Simulation summary

aqueous cleavage of the Ge-O bond of Ge(GeH3)(OH)2-OGeH3 (a cluster model of germanium's native oxide) by water, associative mechanism, in pure water, 3 extra water molecules treated explicitly | LC-ωPBE-D3(BJ)/SMD//B3LYP-D4 (remark: this method missed its lab check) | effective activation Gibbs energy at 25 °C (maximum rise above the lowest preceding minimum, reactants included): 91.6 kJ/mol | log10(k$_{Eyring}$/s⁻¹) per bond at 25 °C in pure water: -3.3
aqueous-phase reaction of HF with the cyclic silicon nitride cluster Si(OH)$_{2}$NH(SiH$_{2}$NH) that breaks the Si–N bond of Si(OH)$_{2}$-NH, microsolvated by 3 additional H2O, c(etchant) = 1 mol/L, direct path without an adduct | ωB97M-V/C-PCM//B3LYP-D4 (remark: this method missed its lab check; ωB97M-V's Si-N barriers are far below those from measured etch rates) | effective activation Gibbs energy at 25 °C (maximum rise above the lowest preceding minimum, reactants included): 26.3 kJ/mol | log10 of the pseudo-first-order Eyring rate constant per bond in s⁻¹ at 25 °C and 1 mol/L etchant: 8.2
HBr-induced splitting of Al(OH)$_{2}$(H$_{2}$O)-AsH$_{2}$ (AlAs model cluster) at its Al–As bond under aqueous conditions, extra explicit H2O: 3, etchant: 1 mol/L, preassociated, pathway: direct, no adduct | PBE0-D3(BJ)/SMD//B3LYP-D4 (remark: this method missed its lab check; the metal has fewer neighbors than in many solids, so may react far more easily than its film; the metal may hold too few waters; ωB97M-V's barriers on metals are below measured ones) | effective activation Gibbs energy at 25 °C (maximum rise above the lowest preceding minimum, reactants included): 34.4 kJ/mol | log10 of the Eyring rate constant per bond (s⁻¹) at 25 °C and 1 M preassociated etchant: 6.8
acid attack by aqueous H$_{3}$O⁺ on the silicon nitride model cluster Si(NH$_{2}$)$_{2}$(OH)-NHSiH$_{3}$ with hydrolysis of its Si–N bond, 1 M etchant, 4 more waters treated explicitly, associative channel, distinct from the lowest-lying path found | ωB97M-V/SMD//B3LYP-D4 (remark: this method missed its lab check; ωB97M-V's Si-N barriers are far below those from measured etch rates) | effective activation Gibbs energy at 25 °C (maximum rise above the lowest preceding minimum, reactants included): 71.6 kJ/mol